SG4 predicts that the (10-10) CaY2Cu6 surface (space group P6/mmm, hexagonal) (6.3 Å film) (remark: doubtful) has a D(E) averaged from about 0.2 eV below to about 0.2 eV above E_F of 0.746 states/eV per atom.
GAM predicts that AgSn2Bi (space group Cmcm, orthorhombic) has a D(E) averaged from about 0.2 eV below to about 0.2 eV above E_F of 0.474 states/eV per atom.
LDA predicts that the (1 0 0) NiHfAs2 surface (space group P4/nmm, tetragonal) (3.8 Å film) has a D(E) averaged from about 0.2 eV below to about 0.2 eV above E_F of 0.680 states/eV per atom.
HSE06 predicts that the (001) surface of Ta2RuPt (space group C2/m) (4.8 Å film) (remark: doubtful) has a D(E) averaged from about 0.2 eV below to about 0.2 eV above E_F of 0.776 states/eV per atom.
r2SCAN predicts that a film with its surfaces parallel to the (010) planes of TiRh2 (about 8 Å thick) has a D(E) averaged from about 0.2 eV below to about 0.2 eV above E_F of 0.738 states/eV per atom.
HSE06 gives MgLaNi2As2 (space group P-3m1) a D(E) averaged from about 0.2 eV below to about 0.2 eV above E_F of 0.367 states/eV per atom.
PBEsol gives the (1 0 0) Zr5TiC6 surface (space group C2/m, monoclinic) (20.8 Å film) a D(E) averaged from about 0.2 eV below to about 0.2 eV above E_F of 0.144 states/eV per atom.
r2SCAN+SOC gives SrIr2As2 (space group I4/mmm, tetragonal) a D(E) averaged from about 0.2 eV below to about 0.2 eV above E_F of 0.416 states/eV per atom.